DFT results

formula	space group	system	method	remark	result	lab value
Si-II	-	Sb on a lattice site, 1 out of 48	SCAN	-	density of electronic states g(E) within roughly 0.4 eV on either side of the Fermi level 0.359 states/eV per atom	-
ordered MgS₀.₅Te₀.₂₅Se₀.₂₅	Pm	-	PW91	-	hole conductivity effective mass (directional harmonic mean) 0.534 m_e	-
NbWS₂Se₂	-	freestanding sheet	r2SCAN	-	vacuum work function 5.97 eV	-
Al₃PAsSb	P3m1	-	PBE+D3(BJ)	-	volume per atom 23.9 Å^3/atom	-
Cd3Zn2S5	Cm	(010) surface, 6.0 Å film	HSEsol	-	E_vac − E_VBM 6.59 eV	-
SnPbS₂	P4/mmm	-	SevenNet-0 (machine-learned potential)	-	incompressibility 51 GPa	-
Cd₁₂Se₉Te₂S	Cm	-	Stillinger-Weber (force field)	-	vt (polycrystal) 2.269 km/s; elastic Debye temperature θD 246.1 K	-
ordered PtSe₁.₇₅Te₀.₂₅	-	P incorporated on the Se sublattice (site 4 of 7) in a sheet, 1 out of 14	PBE	-	calculated ε(lowest unoccupied) − ε(highest occupied) 0.000 eV	-
ordered Cd₀.₅Zn₀.₅Se (11-20) surface	P3m1	slab thickness = 8.3 Å	PBEsol	-	conduction band minimum below the vacuum level 4.08 eV	-
ordered Sn₀.₅Si₀.₅O₂	F222	-	PBE	-	density 3.280 g/cm³; ⟨dNN⟩ 1.736 Å; a-axis lattice constant 5.180 Å; lattice constant b 10.17 Å; cell parameter along the c axis 16.21 Å; average distance from Sn to its 4 nearest neighbors 1.956 Å	-
GeSb2Se2Te2	R3m	sheet, 2 layers	PBE	doubtful	conduction band minimum below the vacuum level 4.31 eV	-
Bi₂InSbS₂Te₄	-	Pb incorporated on the Bi sublattice (site 2 of 2) in a sheet, 1 out of 4	PBEsol	doubtful: the moment doesn't fit the electron count, so bands are partly filled on this k-mesh	net spin magnetization integrated over the cell 0.753 μB; maximum local spin moment 0.063 μB	-
ordered W₀.₅Mo₀.₅O₃	P4cc	Ta incorporated on the W sublattice, 1 out of 4	r2SCAN	doubtful: the moment doesn't fit the electron count, so bands are partly filled on this k-mesh	net spin magnetization integrated over the cell 0.556 μB; maximum local spin moment 0.070 μB	-
CdPb₃Se₄	Pm-3m	-	PET-OMAD-S (machine-learned potential)	-	elastic Debye temperature θD 189.5 K	-
Hf₃TaTi₄Si₈	Pm	-	RPBE	-	density of electronic states g(E) within roughly 0.4 eV on either side of the Fermi level 0.392 states/eV per atom	-
SrPbZrTiO₆ (100) surface	I-4	slab thickness = 8.6 Å	PBE	-	⟨dNN⟩ 2.061 Å; distance between the top and bottom atomic planes of the slab 7.783 Å; shortest interatomic contact 1.762 Å	-
BaNi2PAs	I4mm	(100) surface, 7.9 Å film	PBEsol	-	vacuum work function 3.69 eV	-
2H-TaS₂	-	Br incorporated on the S sublattice, 1 out of 16	PBE+D3(BJ)	-	substitution energy -0.23 eV	-
tetragonal perovskite SrHfO₃	-	-	r2SCAN	-	a-axis lattice constant 5.733 Å; cell parameter along the c axis 8.268 Å; density 7.678 g/cm³; ⟨dNN⟩ 2.178 Å; average distance from Hf to its 6 nearest neighbors 2.068 Å	SrHfO3 (orthorhombic perovskite, Pnma): density = 7.6 g/cm³
ordered In₀.₈Ga₀.₂As₀.₄Sb₀.₆	Cm	neutral In vacancy (site 4 of 4), 30-atom host supercell, chemical potentials taken from the elemental phases	r2SCAN	doubtful	E_form 2.44 eV	-
BaH2	Pnma	(010) surface, 10.3 Å film	r2SCAN	-	calculated smallest direct gap 3.391 eV	-
NbMo (100) surface	Cmmm	slab thickness = 11.3 Å	WC	-	vacuum work function 3.80 eV	-
MoCrC₂ (10-10) surface	P-3m1	slab thickness = 4.9 Å	SevenNet-0 (machine-learned potential)	-	surface energy σ 1.56 J/m2	-
RuNiAl₂ (110) surface	P4/mmm	slab thickness = 6.4 Å	PBE	-	density of electronic states g(E) within roughly 0.2 eV on either side of the Fermi level 0.518 states/eV per atom	-
ScInO₃	R3c	-	LDA	-	incompressibility 185 GPa	-
HfZrSO₃	Amm2	-	TPSS	doubtful: it includes the strain energy of another functional's geometry	enthalpy of formation -2.92 eV per atom	-
CuInTe₂	C2/m	-	PBE	-	a-axis lattice constant 7.161 Å; lattice constant b 4.158 Å; cell parameter along the c axis 7.223 Å; density 7.088 g/cm³; ⟨dNN⟩ 2.853 Å; conventional unit-cell parameter β 109.2 °	CuInTe2 (chalcopyrite, I-42d): density = 6.1 g/cm³
ordered NbWS₂.₅Te₀.₅Se	Pm	-	PET-OMat-S (machine-learned potential)	doubtful: it includes the strain energy of another functional's geometry	enthalpy of formation -0.75 eV per atom	-
Ga₃As₂Sb (100) surface	Imm2	slab thickness = 4.1 Å	PBE	-	E_vac − E_VBM 4.93 eV	-
ordered Sn₀.₁₂₅Si₀.₈₇₅C	Pm	neutral C vacancy (site 6 of 8), 32-atom host supercell, chemical potentials taken from the elemental phases	PBEsol	-	E_form 3.94 eV	-
Be2GaTi3	P-3m1	(10-10) surface, 7.3 Å film	PBE	-	vacuum work function 3.77 eV	-
ordered AlP₀.₅Sb₀.₅ (11-20) surface	R3m	slab thickness = 8.3 Å	GLLB-SC	-	calculated Eg 1.93 eV	-